Simulation summary

HSE06 with spin–orbit coupling gives n-type conduction in Ag2BaGeSe4 (#23) a Seebeck coefficient (1e+18 cm⁻³ doping, 600 K) of -502 μV/K, a Seebeck coefficient (1e+19 cm⁻³ doping, 600 K) of -307 μV/K, a Seebeck coefficient (1e+20 cm⁻³ doping, 600 K) of -135 μV/K and a Seebeck coefficient (1e+21 cm⁻³ doping, 600 K) of -58 μV/K.

HSE06 with spin–orbit coupling gives valence-band holes in CaO3Sr2 (#70) a Seebeck coefficient (1e+18 cm⁻³ doping, 600 K) of 791 μV/K, a Seebeck coefficient (1e+19 cm⁻³ doping, 600 K) of 593 μV/K, a Seebeck coefficient (1e+20 cm⁻³ doping, 600 K) of 397 μV/K and a Seebeck coefficient (1e+21 cm⁻³ doping, 600 K) of 214 μV/K.